{"compound": "indium-doped wurtzite Al0.75Sc0.25N (2.08% of cation sites)", "system": "fully relaxed, single Al35Sc12InN48 SQS, single domain", "method": "PBEsol", "remark": "the same calculation in r2SCAN+rVV10 missed its lab check", "piezoelectric constant d33 [pm/V]": 16.9, "piezoelectric constant d31 [pm/V]": -6.4, "piezoelectric constant d15 [pm/V]": -3.1, "piezoelectric constant d33,f of a clamped film (along c) [pm/V]": 9.89}
{"compound": "B4 Zn0.67Mg0.33O with 6.25 uncompensated O vacancies per 100 O sites", "system": "fully relaxed, single Zn32Mg16O45 SQS, single domain", "method": "PBEsol", "remark": "the same calculation in r2SCAN+rVV10 missed its lab check", "piezoelectric constant d33 [pm/V]": 14.4, "piezoelectric constant d31 [pm/V]": -6.3, "piezoelectric constant d15 [pm/V]": -8.5, "piezoelectric constant d33,f of a clamped film (along c) [pm/V]": 7.74}
{"compound": "lutetium-doped wurtzite Al0.83Sc0.17N (8.33% of cation sites)", "system": "fully relaxed, single Al36Sc8Lu4N48 SQS, single domain", "method": "HSE06", "remark": "the same calculation in r2SCAN+rVV10 missed its lab check", "piezoelectric constant d33 [pm/V]": 14.6, "piezoelectric constant d31 [pm/V]": -5.5, "piezoelectric constant d15 [pm/V]": -2.7, "piezoelectric constant d33,f of a clamped film (along c) [pm/V]": 8.85}
{"compound": "ytterbium-doped wurtzite AlN (4.17% of cation sites)", "system": "fully relaxed, single Al46Yb2N48 SQS, single domain", "method": "r²SCAN+rVV10", "remark": "this method missed its lab check", "piezoelectric constant d33 [pm/V]": 6.0, "piezoelectric constant d31 [pm/V]": -2.5, "piezoelectric constant d15 [pm/V]": -2.8, "piezoelectric constant d33,f of a clamped film (along c) [pm/V]": 4.45}
{"compound": "vacancy-compensated Cd-doped Pca2₁ HfO2, Cd on 9.38% of cation sites and vacancies on 4.69% of O sites", "system": "mechanically free, single Hf29Cd3O61 SQS, monodomain, long axis as 1, polarization as 3, sign of P taken from the fluorite reference", "method": "HSE06", "remark": "not checked against measurements", "piezoelectric constant d33 [pm/V]": -1.2, "piezoelectric constant d31 [pm/V]": 0.1, "piezoelectric constant d32 [pm/V]": -2.8, "piezoelectric constant d15 [pm/V]": 4.5, "piezoelectric constant d24 [pm/V]": 7.6, "piezoelectric constant d33,f of a clamped film (along c) [pm/V]": -2.17}
{"compound": "wurtzite Ga0.75Sc0.25N with Lu on 4.17% of the cation sites", "system": "stress-free, one quasi-random Ga34Sc12Lu2N48 cell, single domain", "method": "HSE06", "remark": "the same calculation in r2SCAN+rVV10 missed its lab check", "piezoelectric constant d33 [pm/V]": 10.0, "piezoelectric constant d31 [pm/V]": -3.9, "piezoelectric constant d15 [pm/V]": -3.1, "piezoelectric constant d33,f of a clamped film (along c) [pm/V]": 6.32}
{"compound": "wurtzite Al0.75Sc0.25N with Mg on 2.08% of the cation sites and Zr on 2.08% of the cation sites", "system": "stress-free, one quasi-random Al34Sc12ZrMgN48 cell, single domain", "method": "PBEsol", "remark": "the same calculation in r2SCAN+rVV10 missed its lab check", "piezoelectric constant d33 [pm/V]": 19.6, "piezoelectric constant d31 [pm/V]": -7.2, "piezoelectric constant d15 [pm/V]": -3.0, "piezoelectric constant d33,f of a clamped film (along c) [pm/V]": 11.06}
{"compound": "wz-AlN:Be,Si with 25% Be and 25% Si as percentages of all cation sites", "system": "fully relaxed, single Al24Be12Si12N48 SQS, single domain", "method": "r2SCAN", "remark": "the same calculation in r2SCAN+rVV10 missed its lab check", "piezoelectric constant d33 [pm/V]": 3.1, "piezoelectric constant d31 [pm/V]": -1.1, "piezoelectric constant d15 [pm/V]": -1.0, "piezoelectric constant d33,f of a clamped film (along c) [pm/V]": 2.51}
{"compound": "wurtzite AlN with Sc on 33.3% of the cation sites, with the dopants filling whole columns along c", "system": "stress-free, Al32Sc16N48 cell, single domain", "method": "PBEsol", "piezoelectric constant d33 [pm/V]": 23.6, "piezoelectric constant d31 [pm/V]": -8.6, "piezoelectric constant d15 [pm/V]": -2.8, "piezoelectric constant d33,f of a clamped film (along c) [pm/V]": 12.47}
{"compound": "Pca21-phase HfO2 with Zr on 50% of cation sites, the Zr dopants taking adjacent cation planes normal to the polar phase's c axis in succession", "system": "cell and ions relaxed to zero stress, Hf16Zr16O64 cell, single-domain state, 1 along the long axis, 3 along P measured from the fluorite phase", "method": "PBEsol", "remark": "not checked against measurements", "piezoelectric constant d33 [pm/V]": -2.3, "piezoelectric constant d31 [pm/V]": -2.4, "piezoelectric constant d32 [pm/V]": -2.4, "piezoelectric constant d15 [pm/V]": -2.7, "piezoelectric constant d24 [pm/V]": 8.5, "piezoelectric constant d33,f of a clamped film (along c) [pm/V]": -3.81}
{"compound": "polar orthorhombic (Pca2_1) HfO2, Al on 6.25% of cation sites, Sc on 6.25% of cation sites, compensating O vacancies on 3.12% of O sites", "system": "mechanically free, single Hf28Al2Sc2O62 SQS, monodomain, long axis as 1, polarization as 3, sign of P taken from the fluorite reference", "method": "r2SCAN", "remark": "not checked against measurements; uncertain, as one strain is very soft; functionals disagree widely", "piezoelectric constant d33 [pm/V]": 7.9}
{"compound": "vacancy-compensated Er-doped Pca2₁ HfO2, Er on 12.5% of cation sites and vacancies on 3.12% of O sites", "system": "mechanically free, single Hf28Er4O62 SQS, monodomain, long axis as 1, polarization as 3, sign of P taken from the fluorite reference", "method": "LDA", "remark": "not checked against measurements", "piezoelectric constant d33 [pm/V]": -1.8, "piezoelectric constant d31 [pm/V]": 3.4, "piezoelectric constant d32 [pm/V]": -3.2, "piezoelectric constant d15 [pm/V]": 5.4, "piezoelectric constant d24 [pm/V]": 10.7, "piezoelectric constant d33,f of a clamped film (along c) [pm/V]": -1.78}
{"compound": "vacancy-compensated Sr-doped Pca2₁ HfO2, Sr on 6.25% of cation sites and vacancies on 3.12% of O sites", "system": "mechanically free, single Hf30Sr2O62 SQS, monodomain, long axis as 1, polarization as 3, sign of P taken from the fluorite reference", "method": "LDA", "remark": "not checked against measurements", "piezoelectric constant d33 [pm/V]": -2.8, "piezoelectric constant d31 [pm/V]": -0.5, "piezoelectric constant d32 [pm/V]": -3.1, "piezoelectric constant d15 [pm/V]": -2.0, "piezoelectric constant d24 [pm/V]": 5.9, "piezoelectric constant d33,f of a clamped film (along c) [pm/V]": -4.06}
{"compound": "wz-GaN:Zn,Sn with 16.7% Zn and 16.7% Sn as percentages of all cation sites", "system": "fully relaxed, single Ga32Zn8Sn8N48 SQS, single domain", "method": "r2SCAN", "remark": "the same calculation in r2SCAN+rVV10 missed its lab check", "piezoelectric constant d33 [pm/V]": 3.6, "piezoelectric constant d31 [pm/V]": -1.8, "piezoelectric constant d15 [pm/V]": -3.8, "piezoelectric constant d33,f of a clamped film (along c) [pm/V]": 2.57}
{"compound": "orthorhombic ZrO2 (Pca21, No. 29) with 12.5% of its cations replaced by Y, one (001) cation plane being filled before the adjacent one is started, and 3.12% of its O sites left vacant to balance the charge", "system": "cell and ions relaxed to zero stress, Zr28Y4O62 cell, single-domain state, 1 along the long axis, 3 along P measured from the fluorite phase", "method": "r²SCAN+rVV10", "remark": "not checked against measurements; the polar phase is strongly distorted; functionals disagree widely", "piezoelectric constant d33 [pm/V]": 3.1, "piezoelectric constant d33,f of a clamped film (along c) [pm/V]": 2.64}
{"compound": "wurtzite Al0.75Sc0.25N with Mg on 8.33% of the cation sites and Ti on 8.33% of the cation sites", "system": "stress-free, one quasi-random Al28Sc12Ti4Mg4N48 cell, single domain", "method": "HSE06", "remark": "the same calculation in r2SCAN+rVV10 missed its lab check", "piezoelectric constant d33 [pm/V]": 23.9, "piezoelectric constant d31 [pm/V]": -8.4, "piezoelectric constant d15 [pm/V]": -2.1, "piezoelectric constant d33,f of a clamped film (along c) [pm/V]": 12.81}
{"compound": "polar o-phase of Hf0.5Zr0.5O2 (space group Pca2_1) doped with W at 6.25% of cation sites and charge-balanced by vacancies on 3.12% of cation sites", "system": "mechanically free, single Zr15Hf14W2O64 SQS, monodomain, long axis as 1, polarization as 3, sign of P taken from the fluorite reference", "method": "r²SCAN+rVV10", "remark": "not checked against measurements", "piezoelectric constant d33 [pm/V]": -3.0, "piezoelectric constant d31 [pm/V]": -6.1, "piezoelectric constant d32 [pm/V]": -2.0, "piezoelectric constant d15 [pm/V]": -4.4, "piezoelectric constant d24 [pm/V]": 6.4, "piezoelectric constant d33,f of a clamped film (along c) [pm/V]": -5.18}
{"compound": "polar orthorhombic (Pca21) Hf0.5Zr0.5O2 with Cr on 12.5% of the cation sites and compensating vacancies on 3.12% of the O sites", "system": "stress-free, one quasi-random Hf14Zr14Cr4O62 cell, single domain, axis 1 the long one and 3 along the polarization as counted from fluorite", "method": "PBEsol", "remark": "not checked against measurements", "piezoelectric constant d33 [pm/V]": -4.7, "piezoelectric constant d31 [pm/V]": -2.0, "piezoelectric constant d32 [pm/V]": -1.5, "piezoelectric constant d15 [pm/V]": -2.3, "piezoelectric constant d24 [pm/V]": 6.6, "piezoelectric constant d33,f of a clamped film (along c) [pm/V]": -5.72}
{"compound": "wurtzite GaN with Sc on 25% of the cation sites", "system": "stress-free, one quasi-random Ga36Sc12N48 cell, single domain", "method": "LDA", "remark": "the same calculation in r2SCAN+rVV10 missed its lab check", "piezoelectric constant d33 [pm/V]": 9.5, "piezoelectric constant d31 [pm/V]": -3.9, "piezoelectric constant d15 [pm/V]": -3.7, "piezoelectric constant d33,f of a clamped film (along c) [pm/V]": 5.87}
{"compound": "polar orthorhombic (Pca21) HfO2 with Sr on 6.25% of the cation sites and compensating vacancies on 3.12% of the O sites, with the dopants filling adjacent cation planes in turn, normal to the polar phase's b axis", "system": "cell and ions relaxed to zero stress, Hf30Sr2O62 cell, single-domain state, 1 along the long axis, 3 along P measured from the fluorite phase", "method": "r2SCAN", "remark": "not checked against measurements", "piezoelectric constant d33 [pm/V]": -1.4, "piezoelectric constant d31 [pm/V]": -6.5, "piezoelectric constant d32 [pm/V]": -1.9, "piezoelectric constant d15 [pm/V]": -9.8, "piezoelectric constant d24 [pm/V]": 3.8, "piezoelectric constant d33,f of a clamped film (along c) [pm/V]": -3.50}
{"compound": "wz-GaN:Be,Sn with 25% Be and 25% Sn as percentages of all cation sites", "system": "fully relaxed, single Ga24Be12Sn12N48 SQS, single domain", "method": "PBEsol", "remark": "the same calculation in r2SCAN+rVV10 missed its lab check", "piezoelectric constant d33 [pm/V]": 4.7, "piezoelectric constant d31 [pm/V]": -2.3, "piezoelectric constant d15 [pm/V]": -2.9, "piezoelectric constant d33,f of a clamped film (along c) [pm/V]": 3.30}
{"compound": "Pca2₁ ZrO2 with 3.12% Ti on the cation sites", "system": "mechanically free, single Zr31TiO64 SQS, monodomain, long axis as 1, polarization as 3, sign of P taken from the fluorite reference", "method": "HSE06", "remark": "not checked against measurements", "piezoelectric constant d33 [pm/V]": -1.9, "piezoelectric constant d31 [pm/V]": -6.6, "piezoelectric constant d32 [pm/V]": -2.8, "piezoelectric constant d15 [pm/V]": -5.7, "piezoelectric constant d24 [pm/V]": 7.0, "piezoelectric constant d33,f of a clamped film (along c) [pm/V]": -4.16}
{"compound": "wurtzite Al0.75Sc0.25N co-doped with Zn on 2.08% of cation sites and O on 2.08% of anion sites", "system": "fully relaxed, single Al35Sc12ZnN47O SQS, single domain", "method": "r2SCAN", "remark": "the same calculation in r2SCAN+rVV10 missed its lab check", "piezoelectric constant d33 [pm/V]": 13.9, "piezoelectric constant d31 [pm/V]": -5.2, "piezoelectric constant d15 [pm/V]": -2.7, "piezoelectric constant d33,f of a clamped film (along c) [pm/V]": 8.63}
{"compound": "wz-Al0.75Sc0.25N:Mg,Zr with 4.17% Mg and 4.17% Zr as percentages of all cation sites", "system": "fully relaxed, single Al32Sc12Zr2Mg2N48 SQS, single domain", "method": "r2SCAN", "remark": "the same calculation in r2SCAN+rVV10 missed its lab check", "piezoelectric constant d33 [pm/V]": 17.5, "piezoelectric constant d31 [pm/V]": -6.4, "piezoelectric constant d15 [pm/V]": -2.7, "piezoelectric constant d33,f of a clamped film (along c) [pm/V]": 10.22}